ωB97X-D3(BJ) gives the gas-phase abstraction Ga(C2H5)3 + O → Ga(C2H4)(C2H5)2 + OH a Hirshfeld partial charge on the Ga atom of the first product of 0.42 e, an interatomic distance R(O-H) of the newly created bond in the second product of 0.98 angstrom, a Mayer bond order of the second product's new oxygen–hydrogen bond of 0.99 and a Hirshfeld charge at the O center of the second product of -0.17 e. ωB97X-D3(BJ) gives the gas-phase abstraction pathway from Ga(C2H5)3 + Br to Ga(CH3CH)(C2H5)2 + HBr a Hirshfeld partial charge on the Ga atom of the first product of 0.46 e, an interatomic distance R(Br-H) of the newly created bond in the second product of 1.42 angstrom, a Mayer bond order of the second product's new bromine–hydrogen bond of 0.99 and a Hirshfeld charge at the Br center of the second product of -0.10 e.